{"compound": "Ti6Ga2N", "space_group": "P4/mmm", "system": "neutral Ga-on-Ti antisite (14-fold site), 36-atom cell, from the pure elements", "method": "PET-OMat-S (machine-learned potential)", "formation energy [eV]": 2.5}
{"compound": "Sc2InN3", "space_group": "P4/mmm, no. 123", "system": "V_Sc^{×} center (site 2 of 3), 48-atom supercell, elemental reference states", "method": "HSE06", "remark": "doubtful: it includes the strain energy of another functional's geometry", "formation energy [eV]": 11.2}